Calculated properties

Crystal & Space group & System & Theory & Remark & Result \\
\hline
intermetallic PdAu4InSn2 & No. 6 & Sb_Sn center (next to 6 Au, 2 In and 2 Pd), 1 of 8 replaced & DFT (PBEsol) & doubtful: the cells may differ in a second way, such as a distortion that only some of them made, so their differences needn't come from the stated change & avg. dopant–NN distance (10 neighbors) 3.006 Å \\
intermetallic AuAg4CuSn4 & No. 6 & Pb_Sn center (next to 4 Ag, 1 Au, 2 Cu and 3 Sn), 25% Pb-doped & DFT (PBEsol) & - & avg. dopant–NN distance (10 neighbors) 3.126 Å; change in average atomic volume 1.608 % \\
Ba3O5Si & No. 140 & Bi_Ba center (10-fold site), 1 of 12 replaced & r2SCAN meta-GGA & - & avg. dopant–NN distance (10 neighbors) 3.023 Å; change in average atomic volume 4.254 % \\
barium aluminum oxide Ba3AlO5 & No. 140 & Y_Ba center (10-fold site), 1 of 24 replaced & r2SCAN meta-GGA & doubtful: the result may have an error that comes from the set-up or the analysis & avg. dopant–NN distance (10 neighbors) 2.762 Å \\